First-principles data

Crystal & Space group & Functional & Result \\
\hline
Al1 Cr4 Pd1 S8 & I-4m2 & DFT (r2SCAN) & electron effective mass 7.50 m_e \\
GdCm(PO4)2 & I-4m2 & DFT (r2SCAN) & hole mass (in the ab plane) 23 m_e; hole mass (along c) 3.7 m_e \\
Cu1 Hf1 Ru1 Sc1 & P4mm & DFT (r2SCAN) & states at the Fermi level per eV per atom of its element (Sc 3d) 0.53; states at the Fermi level per eV per atom of its element (Hf 5d) 0.66; states at the Fermi level per eV per atom of its element (Ru 4d) 0.25; states at the Fermi level per eV per atom of its element (Cu 3d) 0.15 \\
Br6 In5 K1 & C2/m & r2SCAN+rVV10 & formation energy -0.88 eV/atom \\
Sr2GaRuO6 & Fm-3m & DFT (r2SCAN) & formation energy -2.29 eV/atom \\
Ba2 Ge1 Ir3 O12 & R-3m & DFT (r2SCAN) & nearest neighbours (Ge–O) 1.86 Å; nearest neighbours (Ir–O) 1.90 Å; nearest neighbours (Ba–O) 2.84 Å \\
Fe1 K1 O6 Te1 & P312 & r2SCAN+U & computed band gap 1.69 eV \\
In3 Sc5 & P63/mcm & DFT (r2SCAN) & electrons per atom (filled shells, Sc 3d) 1.7; band centre from the Fermi level (filled shells, Sc 3d) -0.99 eV; electrons per atom (filled shells, In 5s) 1.3; band centre from the Fermi level (filled shells, In 5s) -5.53 eV; electrons per atom (filled shells, In 5p) 2.8; band centre from the Fermi level (filled shells, In 5p) -1.61 eV \\
Cd1 O2 Zn1 & Cmc21 & r2SCAN shifted to the HSE06 gap & computed onset above band gap 0.09 eV; onset of direct absorption at 10 per μm 2.38 eV; direct absorption at 589 nm 8.7 per μm; efficiency of an ideal solar cell 0.5 μm thick by direct absorption 30.4 % \\
Ge3 Ni1 Sm1 & Cmmm & DFT (r2SCAN) & mean interband ε2 from 800 to 2500 nm 26 \\
As4 Ca1 La1 Y2 & P2/m & r2SCAN+rVV10 & nearest neighbours (Y–As) 2.91 Å; nearest neighbours (Ca–As) 3.02 Å; nearest neighbours (La–As) 3.03 Å \\
Ag2 Ga7 Sr3 & R-3m & DFT (r2SCAN) & absorption of a small sphere in water (400 to 700 nm) 17 μm²/μm³; absorption of a small sphere in water (700 to 1350 nm) 3.9 μm²/μm³ \\
Rb2KTlI4 & P2/m & r2SCAN+rVV10 & mean Bader charge (Rb) 0.82 e; mean Bader charge (K) 0.83 e; mean Bader charge (Tl) 0.60 e; mean Bader charge (I) -0.77 e \\
B8 La5 Si2 & P4/mbm & DFT (r2SCAN) & electrons per atom (filled shells, B 2p) 2.3; band centre from the Fermi level (filled shells, B 2p) -4.27 eV \\
Ir1 Ti3 Zr2 & R-3m & DFT (r2SCAN) & shear modulus 57.4 GPa; Young's modulus 152 GPa; Poisson ratio 0.32; density 7.83 g/cm³; hydrostatic bulk modulus 141 GPa; universal anisotropy index 0.37 \\
Ag2 Al3 Y3 & Cmcm & DFT (r2SCAN) & shear modulus 42.1 GPa; Young's modulus 107 GPa; Poisson ratio 0.27; density 5.21 g/cm³; hydrostatic bulk modulus 76.7 GPa; universal anisotropy index 0.11 \\